Simulation summary

Cl-transfer step from adsorbed RuCl(CO) to the Ru(0001) surface, RuCl(CO)* → Ru(CO)* + Cl*
functional: harmonic transition-state theory on rev-vdW-DF2
remark: this method missed its lab check on barriers
lg(k_fwd/s⁻¹) at 200 °C: 8.8
lg(k_fwd/s⁻¹) at 300 °C: 9.4
lg(k_fwd/s⁻¹) at 400 °C: 9.9
log10 of the reverse rate constant in s⁻¹ at 300 °C, per site at unit coverages: 10.6

indium gallium zinc oxide (P2/m, no. 10), interstitial F next to interstitial H (F_i–H_i), cation-ordered structure, total magnetic moment 1 μB for q = +1 and 0 μB for q = 0
functional: r2SCAN
remark: the same atoms are lower as another defect; one charge would lose its carrier to a band; the carrier changes its orbital on the way; from an extrapolated curve; such barriers missed their lab check, and real ones can be far lower
Marcus activation energy for electron capture by the defect in charge state +1: 0.23 eV
Eb,p (classical, CC diagram, q = 0 before capture): 0.32 eV
ΔEb for h⁺ capture (Marcus), initial charge state 0: 0.33 eV

aqueous-phase HCl attack cleaving the Sn–N linkage of the Sn(OH)3-NHSn(OH)3 cluster representing an oxidized tin nitride surface, via initial addition of the incoming ligand to the metal, 1 M etchant as a preformed complex, 3 added explicit waters
functional: PBE0-D3(BJ)/SMD//B3LYP-D4
remark: this method missed its lab check; includes the metal's uptake of water; the metal may hold too few waters; forms with a further bridge, which can be much lower, were left out
relative Gibbs energy of the pre-reactive complex (25 °C, separated reactants as zero): -97.6 kJ mol⁻¹
G_rel of the 1st TS (forming Sn–Cl bond, 25 °C, zero at separated reactants): -76.2 kJ mol⁻¹
G_rel of the intermediate after coordination of a new non-water ligand to the metal and before bond cleavage (25 °C, reference: separated reactants): -118.5 kJ mol⁻¹
free energy of the second transition state (Sn–N bond breaking) relative to the isolated reactants at 25 °C: -67.3 kJ mol⁻¹
Gibbs free energy change from the separated reactants to the product complex at 25 °C: -117.7 kJ mol⁻¹

Zn-doped rutile TiO2 with 1 Zn replacing Ti and 2 interstitial H per 8 formula units, space group Cm, lowest-energy configuration sampled, fully relaxed at zero pressure, a ≤ b in the parent rutile frame
functional: PBEsol
remark: the same calculation in r2SCAN+rVV10 missed its lab check; undoped rutile TiO2 comes out much too soft
frequency of the soft mode polarized along a: 208 1/cm
frequency of the soft mode polarized along b: 218 1/cm
polar soft-mode frequency ωSM along c: 108 1/cm
soft-mode share of the a-axis lattice permittivity: 0.53
b-axis soft-mode contribution normalized to the b-axis ionic dielectric constant: 0.26
relative contribution of the soft mode to the lattice dielectric constant along c: 0.30

4H-carborundum (P63mc, no. 186), vanadium substituting for Si, 4H phase, silicon k position, q = +1, 1×10²⁶ defects/m³, no scattering by free electrons or holes
functional: PBEsol (partly with r2SCAN force constants) + T-matrix and Boltzmann transport
remark: the same calculation in r2SCAN missed its lab check on dopants that give free carriers; from a small supercell, whose images affect the defect strongly
mean rate of pure mass-difference scattering of phonons by defects at 2 THz: 0.059 ns⁻¹
mean rate of pure mass-difference scattering of phonons by defects at 3 THz: 0.34 ns⁻¹
mean rate of pure mass-difference scattering of phonons by defects at 4 THz: 1.3 ns⁻¹
mean rate of pure mass-difference scattering of phonons by defects at 6 THz: 15 ns⁻¹
mean rate of pure mass-difference scattering of phonons by defects at 8 THz: 70 ns⁻¹
mean rate of pure mass-difference scattering of phonons by defects at 12 THz: 34 ns⁻¹

restructured amorphous SiO2 surface bearing free OH groups following uptake of 4.1 HF per nm², simulation cell with a 1.45 nm² cross-section parallel to the surface
functional: r2SCAN+rVV10
remark: a rebuilt layer, which a real surface needn't reach; one patch of a glass that a learned potential made
mean net atomic charge (Bader) before modification, surface O that gains 1 added H neighbors: -1.67 e
Q_Bader (mean, after modification) of surface O bonded to 1 added H: -1.47 e
avg. O-Si back bond length, surface before modification, intact bonds, surface O with 1 added H: 1.641 Å
average length of the unbroken O–Si back bonds after surface modification, for surface O atoms with 1 added H attached: 1.623 Å

amorphous phase of In-Ga-Zn-O with 3:1:2 cation stoichiometry, Zn atom (bonded to 4 O; 2.88 Å from the defect) at an O vacancy holding two H (charge +2; as one H on metal and a hydroxyl; the missing O was bonded to 4 In; nearest metals In at 2.0 Å, In at 2.2 Å, In at 2.3 Å, In at 2.5 Å and Ga at 3.5 Å)
functional: r2SCAN
remark: not checked against measurements; a learned potential made the glass; includes a lasting rearrangement of the glass; without the cell's charged background, about 0.2 eV higher per unit of positive charge; with the core hole its sign may differ
Zn 1s BE shift (initial state only) vs. mean Zn BE of the defect-free film: 0.70 eV
initial-state chemical shift of the Zn 1s XPS binding energy from the same atom's defect-free value: 0.06 eV

heavily Nb-doped ZnO (P6₃mc) at a doping level of 8.8×10²⁰ cm⁻³ (2.08% of Zn replaced), periodic array of neutral dopants, at the undoped r2SCAN lattice, site symmetry m, no spin-orbit coupling
functional: LAK on r2SCAN geometries
remark: not checked against measurements; another form is close in energy, and other methods may prefer it
εF − εc for rigid undoped-host bands at matched electron concentration: 1.437 eV
electronic density of states at EF from the undoped band structure, rigidly filled with the same number of conduction electrons: 2.6e+21 per eV per cm³

2H-tungsten(IV) selenide, Sb substituting for W (SbW)
functional: DD-RSH-CAM
d_min(Sb–Se), q = 0: 2.61 Å
off-center displacement of Sb (charge state 0): 0.29 Å
d_min(Sb–Se), q = -1: 2.62 Å
off-center displacement of Sb (charge state -1): 0.28 Å
d_min(Sb–Se), q = -2: 2.66 Å
off-center displacement of Sb (charge state -2): 0.17 Å

Σ37 (750)[001] symmetric tilt grain boundary in fcc Al
functional: LAK + Landauer transport
remark: the same calculation in r2SCAN missed its lab check
AR: 0.389 fΩ m²
average reflection probability R: 34.5 %
areal Landauer conductance: 0.8865 ×10¹⁵ S/m²

amorphous Si3N4 with 4.3 NH2 and 4.3 NH per 100 Å² of surface, reaction N-H* + Ru(tmm)(CO)3 → N-Ru(CO)3(tmm·H)* (Ru(tmm)(CO)3 = tricarbonyl(trimethylenemethane)ruthenium) at a full inhibitor layer of benzotriazole (bound by benzotriazole + NH2* → C6H4N3* + NH3; 3.4 per nm²), cell footprint 1.16 nm²
functional: HSE06-D3(BJ)//r2SCAN+rVV10
remark: not checked against measurements; its edge-sharing tetrahedra may be unusually reactive; one patch of a glass that a learned potential made; the slab has a lower form
ΔE_rxn (separated reactants → adsorbed products): 1.95 eV

supported Rh cluster (4 atoms) on clean TiO2(110) in the rutile structure, most favorable adsorption geometry found, cluster unreacted with the surface
functional: rev-vdW-DF2
remark: the same calculation in r2SCAN+rVV10 missed its lab check; depends on the slab's thickness
binding energy per atom relative to isolated adatoms (positive = bound): 1.12 eV
energy to remove one atom from the cluster as an isolated adatom: 1.94 eV
E/atom above the bulk metal: 2.15 eV
Eb = (E_slab + n E_atom − E_cluster/slab)/n: 3.96 eV
reaction energy for dissociation into adsorbed fragments of 2 and 2 atoms: 1.65 eV

AlN (wurtzite), O content 6.25% of anion sites, compensating cation vacancies 2.08% of cation sites, (0001) film at 0% biaxial strain, Al47N45O3 cell, single domain
functional: LDA
remark: the same calculation in r2SCAN+rVV10 missed its lab check
d33,f (clamped film, out-of-plane): 4.59 pm/V

the aqueous cleavage of the Si-O bond of SiF3-OSi(CH3)3 (a cluster model of a silylated oxide or low-k film) by H3PO4, 3 further explicit waters, etchant at 1 mol/L, associative path
functional: LC-ωPBE-D3(BJ)/SMD//B3LYP-D4
remark: this method missed its lab check; in ωB97M-V/SMD it lies below a neighboring minimum, so is no barrier from that side
Gibbs energy ΔG of transition state 3 (hydrogen transfer step) with respect to infinitely separated reactants at 25 °C: 21.0 kJ mol⁻¹

zinc-blende GeSi (F-43m, no. 216), interstitial Ta (Ta_i)
functional: r2SCAN
remark: this charge state isn't settled
d_min(Ta–Si), q = +1: 2.43 Å

single Nb atom on freestanding 1H-phase WS2 monolayer with two S vacancies on opposite faces at nearest sites
functional: rev-vdW-DF2 on r2SCAN+rVV10 geometries
remark: the same calculation in r2SCAN+rVV10 missed its lab check
binding energy at the most stable site, relative to the free atom (positive = bound): 5.30 eV
ETS (through-sheet penetration, free atom = 0): -1.15 eV
most favourable site energy, adatom on the perfect sheet taken as zero: -2.88 eV
ΔETS for passing through the sheet (ref. adatom on pristine sheet): 1.27 eV

wz-CoO(0001) with 5.7 bridging OH nm⁻², as a model of the native oxide on cobalt, reaction O-H* + HfCp(OMe)3 → O-Hf(C5H5)(OMe)2* + MeOH (HfCp(OMe)3 = (cyclopentadienyl)trimethoxohafnium), cell footprint 1.40 nm²
functional: r2SCAN+rVV10
d(Hf–O) of the new bond in the product: 1.94 Å

polar orthorhombic (Pca21) HfO2 with V on 3.12% of the cation sites and N on 1.56% of the anion sites, stress-free, one quasi-random Hf31VO63N cell, lowest unconstrained path found for polarization reversal in 32 formula units
functional: HSE06 on r2SCAN+rVV10 geometries
computed bandgap energy (at the transition state): 3.84 eV

CoSi2(111) (bare, Si-Co-Si termination), C atom (in C6H16NSi; bonded to 3 H and C; one of 4 alike) of reacted SiH3(NiPr2) (split into C6H16NSi (on Co and Si) and H (on Co and Si)), adsorption density 0.91 nm⁻²
functional: PBEsol ΔSCF on r2SCAN+rVV10 geometries
remark: not checked against measurements; other products may be lower
C 1s XPS chemical shift vs. C bonded to 3 H and C in SiH3(NiPr2) vapor with the adsorbate-free substrate's work function added: -0.77 eV

fcc Rh symmetric tilt Σ5 (210)/[001] GB with Cu solute, substitutional at a Rh site 1.2 Å from the GB plane, one solute per 0.81 nm²
functional: r2SCAN
remark: this method missed its lab check
dopant or impurity segregation energy, bulk Rh substitutional site as zero (negative if trapped): -0.21 eV

an O vacancy near the interface of Al2O3 on As-terminated In0.5Ga0.5As(001), 1.0 Å into the amorphous Al2O3 from interface 1, the upper As-terminated (001) face of In0.5Ga0.5As against Al2O3, at a site bonded to 3 Al
functional: HSE06
remark: one site in one model
total spin magnetic moment (q = 0): 0.00 μ_B
shortest Al-Al distance across the vacancy in charge state 0: 2.82 Å

bare Mo(110), MoO2Cl2 adsorbed on a full inhibitor layer of diethyl sulfide (bound by Et2S → C2H5S* + C2H5*; 2.6 per nm²), less one molecule per cell,, 1.54 nm² cell
functional: transition-state theory on optB88-vdW//r2SCAN+rVV10
remark: not checked against measurements; the reference layer relaxed to a lower form; with estimated vibrations
Ea(molecular desorption, 400 °C) in the Arrhenius rate law: 4.02 eV
base-10 logarithm of the rate constant for desorption of the intact molecule in s⁻¹ at 250 °C: -20.6
base-10 logarithm of the rate constant for desorption of the intact molecule in s⁻¹ at 400 °C: -11.9
base-10 logarithm of the rate constant for desorption of the intact molecule in s⁻¹ at 550 °C: -6.5

hafnon (hafnium(IV) silicate), La substituting for Hf (LaHf), most stable geometry for each charge state
functional: HSE06
remark: not checked against measurements
relaxation volume ΔV_rel of the 0 charge state: 18.5 Å^3

monoclinic HfO2 (P21/c), vacancy of O next to a vacancy of O, in its lowest form at each charge
functional: HSE06
remark: the pair may not be bound; an unsure charge correction; its two charges lie on unlike sites or axes; not checked against measurements
d(ET − EV)/dp, +4/+3 level: -41 meV/GPa
pressure coefficient of the depth of the (+4/+3) charge transition level below the conduction band edge: 42 meV/GPa

non-crystalline Ta2O5 with 4.7 surface OH groups per square nanometer, reaction O-H* + HfCp(NMe2)3 → O-Hf(C5H5)(NMe2)2* + HNMe2 (HfCp(NMe2)3 = (cyclopentadienyl)tris(dimethylamido)hafnium), at a gas pressure of 10 Pa, in a 1.27 nm² simulation cell
functional: transition-state theory on HSE06-D3(BJ)//r2SCAN+rVV10
remark: not checked against measurements; an upper limit; one patch of a glass that a learned potential made; the slab has a lower form
Ea for desorption of the gaseous product (Arrhenius, 250 °C): 0.74 eV
log10 of the desorption rate constant of the gaseous product in s⁻¹ at 250 °C: 11.7

clean Cu(111), full inhibitor layer of methanesulfonic acid (bound by MeSO3H → CH3SO3* + ½ H2), 5.4 molecules per nm² in a 1.48 nm² surface cell
functional: r2SCAN+rVV10
vacuum level relative to the Fermi level, E_vac − EF: 4.06 eV

bcc Mo(110) / Al-terminated Cmmm Al2Ti(001) junction, from bottom to top, interface supercell of 14:4 surface cells, strain no more than 2.4%, close-packed rows 5° off those of the crystal before
functional: LAK + Landauer transport
remark: the same calculation in r2SCAN missed its lab check on sharp joins of pure metals; an idealized interface
AR: 3.81 fΩ m²
electron reflection coefficient R (mean), bottom Mo side incidence: 84.6 %
average electron reflection probability on incidence from the upper Al2Ti: 48.1 %
areal Landauer conductance: 0.1739 ×10¹⁵ S/m²

the Si-terminated fluorite NiSi2(111) / 8 O atoms per nm² / Si-terminated fluorite NiSi2(111) junction, listed from the bottom up, close-packed rows parallel, the two leads twinned
functional: PBEsol + Landauer transport
remark: the same calculation in r2SCAN missed its lab check on sharp joins of pure metals; an idealized interface
AR: 16.0 fΩ m²
average reflection probability R: 90.7 %
areal Landauer conductance: 0.05685 ×10¹⁵ S/m²

gas-phase dissociation HfF(NMe2) → Hf(NMe2) + F
functional: ωB97M-V//ωB97X-D3(BJ)
remark: not checked against measurements
bond dissociation energy D_0: 6.82 eV

the gas-phase dissociative ionization e⁻ + NbO(NH2) → NbO + NH2⁺ + 2 e⁻
functional: ωB97M-V//ωB97X-D3(BJ)
remark: not checked against measurements
0 K thermochemical limit for the reaction: 14.78 eV

N2_i molecule in a-In-Ga-Zn-O at an In:Ga:Zn atomic ratio of 2:1:2, EF at the conduction band minimum, N2 gas reservoir, average for sites adjoining voids
functional: HSE06 (relaxed in HSE06)
remark: a learned potential made the glass; not checked against measurements; without dispersion
E_f (q = 0): 1.26 eV

aqueous Si(OH)3-OSiF3, before any attack on the bond shown by the dash
functional: ωB97M-V/SMD//B3LYP-D4
WBI of the Si–O bond to the leaving group: 0.64
intrinsic atomic orbital (IAO) charge on the Si center: 1.99 e
intrinsic atomic orbital (IAO) charge of the departing oxygen: -1.03 e
orbital energy of the HOMO: -11.769 eV
E(LUMO) (may correspond to a diffuse state): 0.443 eV